HSE06 hybrid DFT predicts that HfReSi (P-62m, #189) (crystal structure from r2SCAN) has an areal ballistic conductance for transport normal to the (0001) plane of 0.290 ×10¹⁵ S/m², an areal ballistic conductance for transport normal to the (10-10) plane of 0.143 ×10¹⁵ S/m², an areal ballistic conductance for transport normal to the (11-20) plane of 0.149 ×10¹⁵ S/m² and an areal ballistic conductance for transport normal to the (10-11) plane of 0.271 ×10¹⁵ S/m². r2SCAN meta-GGA gives interstitial F in a non-crystalline In-Ga-Zn mixed oxide (In:Ga:Zn = 2:3:1 by moles of metal) (fluoride site in the -1 state, F–cation distances 1.88 Å (Ga) and 1.97 Å (Zn), E<sub>F</sub> at the CB edge, ref. ½F<sub>2</sub>) (remark: a learned potential made the glass; not checked against measurements; one site in one model; includes a lasting rearrangement of the glass) an energy of formation for charge state -1 of -2.60 eV.